DFT results

- orthorhombic Mg3ZnO4 (Cmmm, orthorhombic), neutral point defect Va_{Zn}, 32-site supercell, all Δμ = 0 relative to the elemental phases: LDA (remark: doubtful: it includes the strain energy of another functional's geometry) energy of formation 5.61 eV
- rock-salt magnesium oxide, neutral point defect Va_{O}, supercell size: 54 atoms, chemical potential limit: Mg-rich: r²SCAN energy of formation 1.46 eV
- trigonal TiMo3S4Te4 (P3m1, trigonal), neutral point defect Te_{S} (site 1 of 4), 36-site supercell, all Δμ = 0 relative to the elemental phases: GGA-PBE (remark: doubtful: it includes the strain energy of another functional's geometry) energy of formation 0.97 eV
- tetragonal Cu2Co2AsSb (P4mm, tetragonal), neutral point defect Va_{Cu} (next to 4 As, 4 Co and 1 Sb), 24-site supercell, all Δμ = 0 relative to the elemental phases: PET-OMat-S (machine-learned potential) energy of formation 0.03 eV
- hexagonal mercury (Hg) (P6/mmm, hexagonal), neutral point defect Va_{Hg} (14-fold site), 27-site supercell, all Δμ = 0 relative to the elemental phases: LDA (remark: doubtful: it includes the strain energy of another functional's geometry) energy of formation 0.40 eV
- tetragonal Co3NiSi8 (I4/mmm, tetragonal), neutral point defect Ni_{Co} (site 1 of 2), 24-site supercell, all Δμ = 0 relative to the elemental phases: rev-vdW-DF2 (remark: doubtful: it includes the strain energy of another functional's geometry) energy of formation 0.17 eV
- gamma-TiAl (P4/mmm), neutral Ti-on-Al antisite, 32-atom cell, Ti-rich: GGA-PBE energy of formation 0.17 eV
- monoclinic In4AlGaN6 (Cm, monoclinic), neutral point defect Va_{In} (site 1 of 4), 36-site supercell, all Δμ = 0 relative to the elemental phases: PET-OMat-S (machine-learned potential) energy of formation 5.72 eV
- SnGeSi2O8 (Cmm2), neutral Sn-on-Si antisite (site 2 of 2), 24-atom cell, from the pure elements: SevenNet-0 (machine-learned potential) energy of formation 3.79 eV
- monoclinic GaAl2N3 (Cm, monoclinic), neutral point defect Va_{N} (site 1 of 6), 36-site supercell, all Δμ = 0 relative to the elemental phases: r²SCAN energy of formation 4.74 eV
- HfTiNb2N4 (Pmm2), neutral N vacancy (next to 2 Hf, 2 Nb and 2 Ti), 32-atom cell, from the pure elements: GGA-PBEsol energy of formation 3.18 eV
- orthorhombic NaCdSb (Pnma, orthorhombic), neutral point defect Cd_{Na}, 24-site supercell, all Δμ = 0 relative to the elemental phases: r²SCAN+SOC (remark: doubtful: it includes the strain energy of another functional's geometry) energy of formation 1.76 eV
- cubic ZrAgCu4 (F-43m, cubic), neutral point defect Cu_{Zr}, 24-site supercell, all Δμ = 0 relative to the elemental phases: PET-OMat-S (machine-learned potential) energy of formation 2.04 eV
- monoclinic GaAl3O6 (Pm, monoclinic), neutral point defect H_{i}, 30-site supercell, all Δμ = 0 relative to the elemental phases: PET-OMat-S (machine-learned potential) energy of formation 1.75 eV
- Li2BaTa2O7 (I4/mmm), neutral Ta vacancy, 24-atom cell, from the pure elements: PET-OMat-S (machine-learned potential) energy of formation 17.17 eV
- orthorhombic SnGeO4 (Pnc2, orthorhombic), neutral point defect Ge_{Sn}, 24-site supercell, all Δμ = 0 relative to the elemental phases: SevenNet-l3i5 (machine-learned potential) energy of formation 0.39 eV
- tetragonal CuIr2S4 (I4_1/amd, tetragonal), neutral point defect C_{i}, 28-site supercell, all Δμ = 0 relative to the elemental phases: GGA-PBE energy of formation 2.83 eV
- monoclinic SnPtS4 (P2/m, monoclinic), neutral point defect Va_{S} (next to 1 Pt and 2 Sn), 24-site supercell, all Δμ = 0 relative to the elemental phases: r²SCAN+rVV10 (remark: doubtful: it includes the strain energy of another functional's geometry) energy of formation 1.85 eV
- monoclinic GeSi11 (Cm, monoclinic), neutral point defect Va_{Si} (site 11 of 11), supercell size: 36 atoms, chemical potential limit: Ge-rich: GGA-PBEsol (remark: doubtful) energy of formation 3.14 eV
- rhombohedral thallium bismuth selenide (TlBiSe2) (R-3m, rhombohedral), neutral point defect Va_{Se}, 28-site supercell, all Δμ = 0 relative to the elemental phases: GGA-PBEsol (remark: doubtful) energy of formation 1.60 eV
- cubic KBi2 (Fd-3m, cubic), neutral point defect K_{Bi}, supercell size: 24 atoms, chemical potential limit: Bi-rich: PET-OMat-S (machine-learned potential) energy of formation 1.00 eV
- MgCuAs (P4/nmm), neutral As vacancy, 24-atom cell, from the pure elements: GGA-PBEsol (remark: doubtful: it includes the strain energy of another functional's geometry) energy of formation 2.18 eV
- trigonal Cd2SSe (P3m1, trigonal), neutral point defect S_{Se} (site 2 of 2), 32-site supercell, all Δμ = 0 relative to the elemental phases: GGA-PBEsol energy of formation -0.14 eV
- chalcopyrite copper aluminum diselenide (I-42d, tetragonal), neutral point defect Al_{Cu}, 32-site supercell, all Δμ = 0 relative to the elemental phases: vdW-DF-cx energy of formation 2.17 eV
- SnSi5Ge6 (Pmm2), neutral Sn-on-Ge antisite (site 4 of 4), 24-atom cell, from the pure elements: r²SCAN (remark: doubtful: it includes the strain energy of another functional's geometry) energy of formation 0.51 eV
- beta-Ga2Se3 (Cc), neutral Ga vacancy (site 2 of 2), 30-atom cell, Se-rich: LDA (remark: doubtful: it includes the strain energy of another functional's geometry) energy of formation 1.61 eV
- monoclinic Si3C2Ge (C2, monoclinic), neutral point defect Va_{Si} (next to 3 C and 1 Ge), 36-site supercell, all Δμ = 0 relative to the elemental phases: GGA-PBE (remark: doubtful) energy of formation 0.74 eV
- monoclinic TaNb3N4 (C2, monoclinic), neutral point defect Va_{Ta}, 32-site supercell, all Δμ = 0 relative to the elemental phases: MACE-MPA-0 (machine-learned potential) energy of formation 2.25 eV
- hexagonal Ge3Si3N8 (P-6, hexagonal), neutral point defect Va_{Si}, 28-site supercell, all Δμ = 0 relative to the elemental phases: GGA-PBEsol energy of formation 11.84 eV
- tetragonal GeSi4C5 (I-4m2, tetragonal), neutral point defect Si_{Ge}, 50-site supercell, all Δμ = 0 relative to the elemental phases: GGA-PBEsol (remark: doubtful: it includes the strain energy of another functional's geometry) energy of formation -1.46 eV
- tetragonal Mg2CdZnO4 (P4/mmm, tetragonal), neutral point defect Cd_{Mg}, 32-site supercell, all Δμ = 0 relative to the elemental phases: GGA-PBEsol energy of formation 3.33 eV
- rhombohedral Ge4TeSe3 (R3m, rhombohedral), neutral point defect Va_{Te}, 32-site supercell, all Δμ = 0 relative to the elemental phases: GGA-PBE (remark: doubtful: it includes the strain energy of another functional's geometry) energy of formation 1.08 eV